Calculated properties

formula  case  functional  remark  result
reduced-density amorphous InGaZnO4 (ρ = 5.53 g cm⁻³)  O atom (bonded to 1 In, 1 Ga and 2 Zn; 2.57 Å from the defect) at an O vacancy holding one H (charge -1; as H on metal; the missing O was bonded to 3 In and 1 Zn; nearest metals Zn at 2.1 Å, In at 2.3 Å, In at 2.5 Å, In at 2.5 Å and In at 2.8 Å)  HSE06 on r2SCAN geometries  such values missed their lab check; a learned potential made the glass; it may ionize in a larger cell; metals trap two of the electrons, and in HSE06 such forms are almost never as stable as charge +1  electric quadrupole coupling constant C_Q of the O-17 nucleus -2.32 MHz
zinc-blende InP  C_{P}-C_{P} complex, charge +1, spin 1/2, about Cs symmetry, nucleus: In with 1 C at 2.35 Å, 2 P at 2.61 Å and 1 In at 3.08 Å, 3.75 Å from the atom with the most spin  HSE06  this charge is never the stable one  net spin within the atom's Voronoi cell 0.085 electrons; s-projected spin magnetization within the atom's PAW sphere 0.032 electrons; p-orbital spin population in the atom's PAW sphere 0.033 electrons; d-orbital spin population in the atom's PAW sphere 0.010 electrons
SiH2Cl2 adsorbed on Si-terminated PtSi(011) (axes b < a < c) precovered with 3.8 CH2CHCH2 per nm²  supercell area of 1.58 nm²  r2SCAN+rVV10//rev-vdW-DF2  the same calculation in rev-vdW-DF2 missed its lab check on clean surfaces  adsorption energy, with more negative values meaning stronger binding -0.44 eV; ΔE_ads relative to the clean surface (positive = weaker adsorption) -0.04 eV
amorphous-phase GeSe  reaction Ge-Se + HCl → Ge-Cl + H-Se of one molecule with one Ge-Se bond, representative scissile bond of 2.4 Å, attacked Ge center 4-fold coordinated by Se, departing Se 2-fold by Ge with a bond angle of 98°  transition-state theory on r2SCAN+rVV10  not checked against measurements; a learned potential made the glass; the highest of 2 saddles; rough, as the saddle's unstable mode wasn't resolved; a higher saddle may lie on the way; no tunnelling or back reaction  base-10 logarithm of the ZPE-inclusive rate prefactor in s⁻¹ at 25 °C 12.6; intrinsic rate constant at 400 °C with the molecule in place at the bond (log10 of the value in s⁻¹) 6.8; log10 of the reaction rate per bond in s⁻¹ at 400 °C, in equilibrium with the gas at 1 bar -1.8; base-10 logarithm of the ZPE-inclusive rate prefactor in s⁻¹ at 400 °C 12.6; intrinsic rate constant at 900 °C with the molecule in place at the bond (log10 of the value in s⁻¹) 9.3; log10 of the reaction rate per bond in s⁻¹ at 900 °C, in equilibrium with the gas at 1 bar 1.4